DFT-PBEsol predicts that Gd,Sc-codoped polar orthorhombic (Pca2_1) Hf0.5Zr0.5O2 with Gd on 6.25% and Sc on 6.25% of the cation sites and compensating vacancies on 3.12% of the O sites (fully relaxed Hf14Zr14Gd2Sc2O62 supercell, one special quasi-random structure) (remark: the polar phase is strongly distorted) has an average clamped static dielectric constant of 28.3, an ε11^S (static, a = long axis) of 22.4, an ε22^S (static) of 28.6 and an ε33^S (static, polar axis c) of 33.7.
DFT-r2SCAN gives gadolinium–scandium co-doped tetragonal ZrO2 (P42/nmc), on 3.12% and 3.12% of cation sites respectively, with 1.56% of O sites vacant as compensation (fully relaxed Zr30GdScO63 supercell, one special quasi-random structure) (remark: the same calculation in r2SCAN+rVV10 missed its lab check) an average clamped static dielectric constant of 51.5, a smallest principal static relative permittivity, strain-clamped of 19.5, a middle principal static relative permittivity at fixed strain of 65.2 and a largest eigenvalue of the static dielectric tensor at fixed strain of 69.8.
r2SCAN+rVV10 with PBEsol's Born charges and ε∞ predicts that (In, Ta) co-doped SrTiO3 perovskite (1 In and 1 Ta on Ti sites per 4 f.u.) (lowest-energy configuration found, zero stress, space group P1, pseudocubic axes a ≤ b ≤ c, single-domain response at 0 K and constant strain) (remark: this method missed its lab check; the cell is polar, so this may be a frozen ferroelectric's response; omits the quantum motion that keeps real SrTiO3 non-polar) has a mean static relative permittivity of 67.7, an a-axis static dielectric constant of 57.4, an εb(0) of 68.8 and a static dielectric tensor component εcc of 76.7.
r2SCAN+rVV10 predicts that Ti-doped polar orthorhombic HfO2 (Pca2₁) with Ti on 6.25% of cation sites ((111) film, -3% epitaxial strain, one Hf30Ti2O64 SQS supercell) (remark: not checked against measurements) has an average clamped static dielectric constant of 21.1, an out-of-plane static dielectric constant at fixed strain of 23.4, a one third of the trace of the optical dielectric tensor of 4.90, an ε11^S (static, a = long axis) of 18.7, an ε22^S (static) of 22.3 and an ε33^S (static, polar axis c) of 22.1.
DFT-HSE06 predicts that In- and Ta-codoped o-ZrO2 (Pca2₁), In at 3.12% and Ta at 3.12% of the cation sublattice (fully relaxed Zr30InTaO64 supercell, one special quasi-random structure) has an average clamped static dielectric constant of 24.9, an ε11^S (static, a = long axis) of 21.0, an ε22^S (static) of 27.0 and an ε33^S (static, polar axis c) of 26.6.
DFT-PBEsol predicts that tetragonal (P42/nmc) Hf0.5Zr0.5O2 with Gd on 3.12% of the cation sites, Sc on 3.12% of the cation sites and compensating vacancies on 1.56% of the O sites (stress-free, one quasi-random Hf15Zr15GdScO63 cell) (remark: the same calculation in r2SCAN+rVV10 missed its lab check; functionals disagree widely) has an average clamped static dielectric constant of 55.9, a smallest principal static relative permittivity, strain-clamped of 20.5, a middle principal static relative permittivity at fixed strain of 71.2 and a largest eigenvalue of the static dielectric tensor at fixed strain of 76.0.
DFT-HSE06 gives HfO2 in the tetragonal P42/nmc structure with Al replacing 6.25% of the cations, charge-balanced by vacancies on 1.56% of the O sites (fully relaxed Hf30Al2O63 supercell, one special quasi-random structure) (remark: the same calculation in r2SCAN+rVV10 missed its lab check; the tetragonal cell is distorted, and is tetragonal only on average) an average clamped static dielectric constant of 29.0, a smallest principal static relative permittivity, strain-clamped of 21.3, a middle principal static relative permittivity at fixed strain of 30.7 and a largest eigenvalue of the static dielectric tensor at fixed strain of 34.8.
DFT-HSE06 gives Co-doped m-HfO2 (P21/c), 3.12 cat% Co, with 1.56% compensating O vacancies (fully relaxed Hf31CoO63 supercell, one special quasi-random structure) an average clamped static dielectric constant of 16.7, a smallest principal static relative permittivity, strain-clamped of 14.3, a middle principal static relative permittivity at fixed strain of 17.4 and a largest eigenvalue of the static dielectric tensor at fixed strain of 18.6.
r2SCAN+rVV10 predicts that polar orthorhombic (Pca21) Hf0.5Zr0.5O2 with Ba on 3.12% of the cation sites and compensating vacancies on 1.56% of the O sites ((111) film at +3% biaxial strain, one quasi-random Zr16Hf15BaO63 cell) (remark: not checked against measurements) has an average clamped static dielectric constant of 28.1, an out-of-plane static dielectric constant at fixed strain of 25.5, a one third of the trace of the optical dielectric tensor of 4.84, an ε11^S (static, a = long axis) of 22.3, an ε22^S (static) of 29.5 and an ε33^S (static, polar axis c) of 32.5.
DFT (LDA) predicts that anatase TiO2 with 1 Be for Ti and 2 Ta for Ti in 16 formula units (lowest arrangement found, stress-free, space group P1, the ideal anatase cell's axes a ≤ b, single domain at 0 K and fixed strain) (remark: the same calculation in r2SCAN+rVV10 missed its lab check; the cell is polar, so this may be a frozen ferroelectric's response) has a mean static relative permittivity of 41.9, an a-axis static dielectric constant of 53.9, an εb(0) of 47.7 and a static dielectric tensor component εcc of 24.2.
DFT-PBEsol gives anatase TiO2 with 4 Ta_Ti + 1 Ti vacancy per 12 f.u. (lowest in energy of the arrangements tried, relaxed to σij = 0, P1 space group, ideal anatase frame with a ≤ b, one domain, fixed-strain response at 0 K) (remark: the same calculation in r2SCAN+rVV10 missed its lab check) a mean static relative permittivity of 47.5, an a-axis static dielectric constant of 59.6, an εb(0) of 60.1 and a static dielectric tensor component εcc of 22.6.
DFT-HSE06 predicts that polar orthorhombic (Pca21) ZrO2 with La on 6.25% of the cation sites, compensating vacancies on 1.56% of the O sites and uncompensated vacancies on 1.56% of the O sites (stress-free, one quasi-random Zr30La2O62 cell) (remark: not checked against measurements) has an average clamped static dielectric constant of 26.5, a one third of the trace of the optical dielectric tensor of 4.91, an ε11^S (static, a = long axis) of 22.0, an ε22^S (static) of 27.7 and an ε33^S (static, polar axis c) of 29.7.
DFT-r2SCAN gives monoclinic (P21/c) HfO2 with Sc on 6.25% of the cation sites and compensating vacancies on 1.56% of the O sites (clamped to the polar phase's (001) plane at +2% biaxial strain, in its own lowest orientation, one quasi-random Hf30Sc2O63 cell) (remark: not checked against measurements) an average clamped static dielectric constant of 17.5, an out-of-plane static dielectric constant at constant strain, long and twofold axes lying in the film plane of 19.6, a one third of the trace of the optical dielectric tensor of 4.50, a smallest principal static relative permittivity, strain-clamped of 14.9, a middle principal static relative permittivity at fixed strain of 17.8 and a largest eigenvalue of the static dielectric tensor at fixed strain of 19.6.
DFT-r2SCAN predicts that Ti-doped polar orthorhombic Hf0.5Zr0.5O2 (Pca2₁) with Ti on 12.5% of cation sites ((111) film, 0% epitaxial strain, one Hf14Zr14Ti4O64 SQS supercell) (remark: not checked against measurements) has an average clamped static dielectric constant of 29.2, an out-of-plane static dielectric constant at fixed strain of 28.2, a one third of the trace of the optical dielectric tensor of 5.09, an ε11^S (static, a = long axis) of 23.4, an ε22^S (static) of 31.6 and an ε33^S (static, polar axis c) of 32.5.
DFT (LDA) predicts that Sc-doped rutile TiO2 with 2 Sc replacing Ti and 1 O vacancy per 8 formula units (lowest-energy ordering sampled, (110) thin film, biaxial misfit strain of -2%, Imm2 structure, undistorted rutile axes labeled so that a ≤ b, clamped single domain at 0 K) (remark: the same calculation in r2SCAN+rVV10 missed its lab check; for one orientation of the dopants; undoped rutile TiO2 comes out much too soft) has a mean static relative permittivity of 27.5, a static out-of-plane permittivity of 17.8, an a-axis static dielectric constant of 25.6, an εb(0) of 25.6 and a static dielectric tensor component εcc of 31.4.
DFT (LDA) predicts that Nb,N-codoped monoclinic HfO2 (P21/c) with Nb on 12.5% of cation sites and N on 6.25% of anion sites (fully relaxed Hf28Nb4O60N4 supercell, one special quasi-random structure) has an average clamped static dielectric constant of 19.5, a smallest principal static relative permittivity, strain-clamped of 15.5, a middle principal static relative permittivity at fixed strain of 21.1 and a largest eigenvalue of the static dielectric tensor at fixed strain of 22.1.
DFT-PBEsol predicts that Ce-doped polar orthorhombic Hf0.5Zr0.5O2 (Pca2₁) with Ce on 6.25% of cation sites ((111) film, -3% epitaxial strain, one Hf15Zr15Ce2O64 SQS supercell) (remark: not checked against measurements) has an average clamped static dielectric constant of 24.7, an out-of-plane static dielectric constant at fixed strain of 26.6, a one third of the trace of the optical dielectric tensor of 5.51, an ε11^S (static, a = long axis) of 21.0, an ε22^S (static) of 25.9 and an ε33^S (static, polar axis c) of 27.2.
DFT-r2SCAN predicts that Pca2_1 HfO2:Zr (25% of cation sites) with the dopants placed in successive adjacent cation planes perpendicular to the polar phase's c axis (Hf24Zr8O64 supercell, zero stress) has an average clamped static dielectric constant of 22.6, an ε11^S (static, a = long axis) of 19.9, an ε22^S (static) of 24.8 and an ε33^S (static, polar axis c) of 23.1.
DFT-HSE06 predicts that Fe-doped m-Hf0.5Zr0.5O2 (P21/c), 18.8 cat% Fe, with 4.69% compensating O vacancies (fully relaxed Hf13Zr13Fe6O61 supercell, one special quasi-random structure) (remark: an electronic state is unsure) has an average clamped static dielectric constant of 18.2, a smallest principal static relative permittivity, strain-clamped of 16.2, a middle principal static relative permittivity at fixed strain of 19.1 and a largest eigenvalue of the static dielectric tensor at fixed strain of 19.4.
r2SCAN+rVV10 gives Zn-doped m-Hf0.5Zr0.5O2 (P21/c), 3.12 cat% Zn, with 1.56% compensating O vacancies (on a (001) polar-phase template at 0% epitaxial strain, in its own energetically favored orientation, one Zr16Hf15ZnO63 quasirandom configuration) (remark: not checked against measurements) an average clamped static dielectric constant of 18.4, a static permittivity normal to the film at fixed strain, with its long axis along the film's normal and its twofold axis in the film's plane of 15.6, a one third of the trace of the optical dielectric tensor of 4.72, a smallest principal static relative permittivity, strain-clamped of 15.3, a middle principal static relative permittivity at fixed strain of 19.7 and a largest eigenvalue of the static dielectric tensor at fixed strain of 20.2.
DFT (LDA) predicts that Ca-substituted Ruddlesden-Popper Sr4Ti3O10 (4 Ca on Sr sites per 2 f.u.) (lowest arrangement found, stress-free, space group Aea2, the ideal Ruddlesden-Popper cell's axes a ≤ b, single domain at 0 K and fixed strain) (remark: the same calculation in r2SCAN+rVV10 missed its lab check; the Ruddlesden-Popper cell can't hold tilts that may lower it; the cell is polar, so this may be a frozen ferroelectric's response) has a mean static relative permittivity of 71.9, an a-axis static dielectric constant of 90.5, an εb(0) of 90.5 and a static dielectric tensor component εcc of 34.6.
DFT-HSE06 gives Sc+Mo co-substituted ZrO2 with the tetragonal P42/nmc structure (cation-site fractions: 6.25% Sc, 3.12% Mo) (fully relaxed Zr29Sc2MoO64 supercell, one special quasi-random structure) (remark: the same calculation in r2SCAN+rVV10 missed its lab check) an average clamped static dielectric constant of 44.7, a smallest principal static relative permittivity, strain-clamped of 19.9, a middle principal static relative permittivity at fixed strain of 55.5 and a largest eigenvalue of the static dielectric tensor at fixed strain of 58.7.
DFT-PBEsol predicts that erbium-doped HfO2 in the polar Pca2_1 phase, Er on 18.8% of cation sites with compensating V_O on 4.69% of O sites (fully relaxed Hf26Er6O61 supercell, one special quasi-random structure) (remark: the polar phase is strongly distorted; linear only in small fields) has an average clamped static dielectric constant of 28.1, an ε11^S (static, a = long axis) of 22.3, an ε22^S (static) of 25.7 and an ε33^S (static, polar axis c) of 36.3.
DFT-HSE06 predicts that aluminum–silicon co-doped tetragonal Hf0.5Zr0.5O2 (P42/nmc), on 12.5% and 6.25% of cation sites respectively, with 3.12% of O sites vacant as compensation (fully relaxed Hf13Zr13Al4Si2O62 supercell, one special quasi-random structure) (remark: the same calculation in r2SCAN+rVV10 missed its lab check; the tetragonal cell is distorted, and is tetragonal only on average; linear only in small fields) has an average clamped static dielectric constant of 23.7, a smallest principal static relative permittivity, strain-clamped of 19.1, a middle principal static relative permittivity at fixed strain of 25.3 and a largest eigenvalue of the static dielectric tensor at fixed strain of 26.8.
DFT-HSE06 predicts that Si:ZrO2, tetragonal P42/nmc, 6.25% cation-site substitution with 1.56% O-site vacancies that are not charge-compensated (fully relaxed Zr30Si2O63 supercell, one special quasi-random structure) (remark: the same calculation in r2SCAN+rVV10 missed its lab check; the tetragonal cell is distorted, and is tetragonal only on average) has an average clamped static dielectric constant of 37.1, a smallest principal static relative permittivity, strain-clamped of 21.5, a middle principal static relative permittivity at fixed strain of 39.7 and a largest eigenvalue of the static dielectric tensor at fixed strain of 50.1.
r2SCAN+rVV10 gives Yb-doped m-HfO2 (P21/c), 6.25 cat% Yb, with 1.56% compensating O vacancies (fully relaxed Hf30Yb2O63 supercell, one special quasi-random structure) an average clamped static dielectric constant of 17.0, a smallest principal static relative permittivity, strain-clamped of 14.2, a middle principal static relative permittivity at fixed strain of 17.7 and a largest eigenvalue of the static dielectric tensor at fixed strain of 19.1.
DFT (LDA) predicts that TiO2:Sc (anatase, 3 Sc_Ti and 1 Sc_int in 12 formula units) (lowest in energy of the arrangements tried, relaxed to σij = 0, P1 space group, ideal anatase frame with a ≤ b, one domain, fixed-strain response at 0 K) (remark: the same calculation in r2SCAN+rVV10 missed its lab check; a very soft mode makes the permittivity uncertain along one axis; functionals disagree over twofold along one direction; the cell is polar, so this may be a frozen ferroelectric's response) has a mean static relative permittivity of 109, an a-axis static dielectric constant of 40.1, an εb(0) of 267 and a static dielectric tensor component εcc of 19.7.
DFT (LDA) predicts that Hf0.5Zr0.5O2 in the tetragonal P42/nmc structure with Co replacing 6.25% of the cations, charge-balanced by vacancies on 3.12% of the O sites (fully relaxed Hf15Zr15Co2O62 supercell, one special quasi-random structure) (remark: the same calculation in r2SCAN+rVV10 missed its lab check; the gap is narrow, which makes responses unsure) has an average clamped static dielectric constant of 36.9, a smallest principal static relative permittivity, strain-clamped of 21.7, a middle principal static relative permittivity at fixed strain of 39.2 and a largest eigenvalue of the static dielectric tensor at fixed strain of 49.6.
DFT (LDA) predicts that calcium-doped HfO2 in the polar Pca2_1 phase, Ca on 3.12% of cation sites with compensating V_O on 1.56% of O sites ((111) film, 0% epitaxial strain, one Hf31CaO63 SQS supercell) (remark: not checked against measurements) has an average clamped static dielectric constant of 21.0, an out-of-plane static dielectric constant at fixed strain of 21.4, a one third of the trace of the optical dielectric tensor of 5.09, an ε11^S (static, a = long axis) of 18.9, an ε22^S (static) of 22.8 and an ε33^S (static, polar axis c) of 21.4.
DFT-r2SCAN predicts that P21/c-Hf0.5Zr0.5O2 (on a (001) polar-phase template at +1% epitaxial strain, in its own energetically favored orientation, one Hf16Zr16O64 quasirandom configuration) (remark: not checked against measurements) has an average clamped static dielectric constant of 19.7, a static permittivity normal to the film at fixed strain, with its long axis along the film's normal and its twofold axis in the film's plane of 16.2, a one third of the trace of the optical dielectric tensor of 4.73, a smallest principal static relative permittivity, strain-clamped of 15.9, a middle principal static relative permittivity at fixed strain of 21.3 and a largest eigenvalue of the static dielectric tensor at fixed strain of 21.7.
r2SCAN+rVV10 gives Hf0.5Zr0.5O2 in the tetragonal P42/nmc structure with Sm replacing 18.8% of the cations, charge-balanced by vacancies on 4.69% of the O sites (fully relaxed Hf13Zr13Sm6O61 supercell, one special quasi-random structure) (remark: this method missed its lab check; the tetragonal cell is distorted, and is tetragonal only on average; nearer to cubic than to tetragonal) an average clamped static dielectric constant of 29.0, a smallest principal static relative permittivity, strain-clamped of 25.7, a middle principal static relative permittivity at fixed strain of 28.0 and a largest eigenvalue of the static dielectric tensor at fixed strain of 33.2.
r2SCAN+rVV10 gives P21/c-HfO2 (on a (101) polar-phase template at -2% epitaxial strain, each phase in its own minimum-energy orientation) (remark: not checked against measurements; the monoclinic phase is strongly distorted) an average clamped static dielectric constant of 29.3, a static permittivity normal to the film (at fixed strain, with its long axis at about 45° to the film's normal, its twofold axis in the film's plane and the normal within its acute angle) of 21.6, a one third of the trace of the optical dielectric tensor of 4.56, a smallest principal static relative permittivity, strain-clamped of 15.5, a middle principal static relative permittivity at fixed strain of 22.9 and a largest eigenvalue of the static dielectric tensor at fixed strain of 49.5.